{"compound": "the reaction Ti(cyclo[CCHCHCHCH])* → Ti* + cyclo[CCHCHCHCH]* on Si-terminated C54-TiSi2(111)", "method": "harmonic transition-state theory on rev-vdW-DF2", "remark": "this method missed its lab check on barriers", "log₁₀ of the forward rate constant k_f (s⁻¹) at 200 °C": -11.0, "log₁₀ of the forward rate constant k_f (s⁻¹) at 300 °C": -6.6, "log₁₀ of the forward rate constant k_f (s⁻¹) at 400 °C": -3.6}
{"compound": "RuO2* → RuO* + O* on Ru(0001)", "method": "harmonic transition-state theory on RPBE//rev-vdW-DF2", "log₁₀ of the forward rate constant k_f (s⁻¹) at 200 °C": 10.7, "log₁₀ of the forward rate constant k_f (s⁻¹) at 300 °C": 11.1, "log₁₀ of the forward rate constant k_f (s⁻¹) at 400 °C": 11.4, "base-10 logarithm of the per-site reverse rate constant in s⁻¹ at 300 °C and unit coverages": 4.2, "log10 γ at 300 °C, γ = reaction probability per gas-surface collision": 0.0}
{"compound": "reaction Ir(acac)(CO)2* → Ir(acac)(CO)* + CO* on Ir(111) precovered with 1.2 acac per nm²", "system": "1.61 nm² cell, acac: acetylacetonate", "method": "harmonic transition-state theory on RPBE//rev-vdW-DF2", "remark": "may be too fast, as any rise to the separated fragments isn't counted", "log₁₀ of the forward rate constant k_f (s⁻¹) at 200 °C": 10.0, "log₁₀ of the forward rate constant k_f (s⁻¹) at 300 °C": 10.7, "log₁₀ of the forward rate constant k_f (s⁻¹) at 400 °C": 11.2, "log10(reaction probability per collision from the gas) at 300 °C, site blocking by the layer ignored": -5.7}
{"compound": "elementary step Al(CH3)Br* → AlBr* + CH3* on Al3Sc(111) with mixed Al/Sc termination", "method": "harmonic transition-state theory on rev-vdW-DF2", "remark": "this method missed its lab check on barriers", "log₁₀ of the forward rate constant k_f (s⁻¹) at 200 °C": -0.1, "log₁₀ of the forward rate constant k_f (s⁻¹) at 300 °C": 2.0, "log₁₀ of the forward rate constant k_f (s⁻¹) at 400 °C": 3.5, "base-10 logarithm of the per-site reverse rate constant in s⁻¹ at 300 °C and unit coverages": 6.1}
{"compound": "Mo(CH3NCH2)* → Mo* + CH3NCH2* on the Mo(321) surface", "method": "harmonic transition-state theory on r²SCAN+rVV10//rev-vdW-DF2", "remark": "the same calculation in rev-vdW-DF2 missed its lab check on barriers; an earlier saddle may be higher", "log₁₀ of the forward rate constant k_f (s⁻¹) at 200 °C": 9.3, "log₁₀ of the forward rate constant k_f (s⁻¹) at 300 °C": 9.9, "log₁₀ of the forward rate constant k_f (s⁻¹) at 400 °C": 10.4, "base-10 logarithm of the per-site reverse rate constant in s⁻¹ at 300 °C and unit coverages": 10.2}
{"compound": "reaction Co(EtCp)* → Co* + (EtCp)* on Si-terminated CoSi2(111)", "method": "harmonic transition-state theory on rev-vdW-DF2", "remark": "this method missed its lab check on barriers; no saddle was found on the path", "log₁₀ of the forward rate constant k_f (s⁻¹) at 200 °C": -2.2, "log₁₀ of the forward rate constant k_f (s⁻¹) at 300 °C": 0.7, "log₁₀ of the forward rate constant k_f (s⁻¹) at 400 °C": 2.7, "base-10 logarithm of the per-site reverse rate constant in s⁻¹ at 300 °C and unit coverages": 9.7}
{"compound": "CHNH2* → CNH2* + H* on Cu(111)", "method": "harmonic transition-state theory on rev-vdW-DF2", "remark": "this method missed its lab check on barriers", "log₁₀ of the forward rate constant k_f (s⁻¹) at 200 °C": 5.7, "log₁₀ of the forward rate constant k_f (s⁻¹) at 300 °C": 6.9, "log₁₀ of the forward rate constant k_f (s⁻¹) at 400 °C": 7.8, "base-10 logarithm of the per-site reverse rate constant in s⁻¹ at 300 °C and unit coverages": 7.6}
{"compound": "the reaction SiHF* → SiF* + H* on Si-terminated tetragonal WSi2(112)", "method": "harmonic transition-state theory on rev-vdW-DF2", "remark": "this method missed its lab check on barriers; the surface itself rearranges; the barrier may be too low, as DFT didn't follow the whole path", "log₁₀ of the forward rate constant k_f (s⁻¹) at 200 °C": 6.3, "log₁₀ of the forward rate constant k_f (s⁻¹) at 300 °C": 7.4, "log₁₀ of the forward rate constant k_f (s⁻¹) at 400 °C": 8.2, "base-10 logarithm of the per-site reverse rate constant in s⁻¹ at 300 °C and unit coverages": 6.4}
{"compound": "dissociation of adsorbed RhF into adsorbed Rh and F on Rh(111) with 4.0 preadsorbed I atoms per nm²", "system": "1.01 nm² cell", "method": "harmonic transition-state theory on optB88-vdW//rev-vdW-DF2", "remark": "the same calculation in rev-vdW-DF2 missed its lab check on clean surfaces' barriers; the saddle has no imaginary mode on a rigid slab", "log₁₀ of the forward rate constant k_f (s⁻¹) at 200 °C": 7.7, "log₁₀ of the forward rate constant k_f (s⁻¹) at 300 °C": 8.4, "log₁₀ of the forward rate constant k_f (s⁻¹) at 400 °C": 8.9, "base-10 logarithm of the per-site reverse rate constant in s⁻¹ at 300 °C and unit coverages": 10.3}
{"compound": "surface reaction CH3Cl* → CH3* + Cl* on the Si-terminated MnP-type RhSi(011) surface (axes b < a < c)", "method": "harmonic transition-state theory on rev-vdW-DF2", "remark": "this method missed its lab check on barriers", "log₁₀ of the forward rate constant k_f (s⁻¹) at 200 °C": 5.5, "log₁₀ of the forward rate constant k_f (s⁻¹) at 300 °C": 6.7, "log₁₀ of the forward rate constant k_f (s⁻¹) at 400 °C": 7.5, "base-10 logarithm of the per-site reverse rate constant in s⁻¹ at 300 °C and unit coverages": -9.9, "log10 γ at 300 °C, γ = reaction probability per gas-surface collision": -4.5}
{"compound": "the reaction CH2CCHCCH2* → CH2CCHCCH* + H* on Al-terminated θ-CuAl2(001)", "method": "harmonic transition-state theory on RPBE//rev-vdW-DF2", "log₁₀ of the forward rate constant k_f (s⁻¹) at 200 °C": 2.2, "log₁₀ of the forward rate constant k_f (s⁻¹) at 300 °C": 4.2, "log₁₀ of the forward rate constant k_f (s⁻¹) at 400 °C": 5.5, "base-10 logarithm of the per-site reverse rate constant in s⁻¹ at 300 °C and unit coverages": 9.1}
{"compound": "Mo((CH3)3CN)(NH3)(ad) → Mo(NH3)(ad) + (CH3)3CN(ad) (β-Mo2N(001) slab, Mo/N termination)", "method": "harmonic transition-state theory on optB88-vdW//rev-vdW-DF2", "remark": "the same calculation in rev-vdW-DF2 missed its lab check on barriers; the program warned about an electronic state; the barrier may be too low, as DFT didn't follow the whole path", "log₁₀ of the forward rate constant k_f (s⁻¹) at 200 °C": 3.9, "log₁₀ of the forward rate constant k_f (s⁻¹) at 300 °C": 5.6, "log₁₀ of the forward rate constant k_f (s⁻¹) at 400 °C": 6.9, "base-10 logarithm of the per-site reverse rate constant in s⁻¹ at 300 °C and unit coverages": 6.0}
{"compound": "splitting of chemisorbed CHCHNH2 into adsorbed CHCHNH and a hydrogen adatom on Si-terminated NiSi2(111)", "method": "harmonic transition-state theory on optB88-vdW//rev-vdW-DF2", "remark": "the same calculation in rev-vdW-DF2 missed its lab check on barriers", "log₁₀ of the forward rate constant k_f (s⁻¹) at 200 °C": 5.2, "log₁₀ of the forward rate constant k_f (s⁻¹) at 300 °C": 6.3, "log₁₀ of the forward rate constant k_f (s⁻¹) at 400 °C": 7.1, "base-10 logarithm of the per-site reverse rate constant in s⁻¹ at 300 °C and unit coverages": 2.3}
{"compound": "reaction Ta((CH3)3CNH)(NH)* → Ta((CH3)3CNH2)N* on N-terminated ε-TaN(10-11)", "method": "harmonic transition-state theory on rev-vdW-DF2", "remark": "this method missed its lab check on barriers", "log₁₀ of the forward rate constant k_f (s⁻¹) at 200 °C": -4.0, "log₁₀ of the forward rate constant k_f (s⁻¹) at 300 °C": -1.0, "log₁₀ of the forward rate constant k_f (s⁻¹) at 400 °C": 1.1, "log10 of the reverse rate constant in s⁻¹ at 300 °C": 3.3}
{"compound": "*SiF2CH3 → *SiFCH3 + *F on t-MoSi2(112) (tetragonal phase, Si-terminated)", "method": "harmonic transition-state theory on rev-vdW-DF2", "remark": "this method missed its lab check on barriers; no saddle was found on the path", "log₁₀ of the forward rate constant k_f (s⁻¹) at 200 °C": 9.0, "log₁₀ of the forward rate constant k_f (s⁻¹) at 300 °C": 9.6, "log₁₀ of the forward rate constant k_f (s⁻¹) at 400 °C": 10.1, "base-10 logarithm of the per-site reverse rate constant in s⁻¹ at 300 °C and unit coverages": 9.0}